First-principles data

Calculations on a Zn atom (bonded to 4 O; 3.35 Å from the defect) at interstitial H (charge -1; as a hydroxyl; nearest metals Ga at 2.4 Å, Zn at 2.5 Å, Zn at 2.6 Å, In at 2.7 Å and In at 2.8 Å) in amorphous InGaZnO4 (cooled at 3 K/ps) with HSE06 on r2SCAN geometries (remark: such values missed their lab check; a learned potential made the glass; metals trap two of the electrons, and in HSE06 such forms are almost never as stable as charge +1; includes a lasting rearrangement of the glass) yield a ⁶⁷Zn quadrupole coupling constant (C_Q) of 26.8 MHz.
With rev-vdW-DF2, we obtain for the reaction ScCl2* → ScCl* + Cl* on Sc/Si-terminated ScSi(010) (axes c < a < b) (remark: this method missed its lab check; the program warned about an electronic state; no saddle was found on the path) a barrier along the proposed path, relative to the adsorbed reactant of 0.93 eV.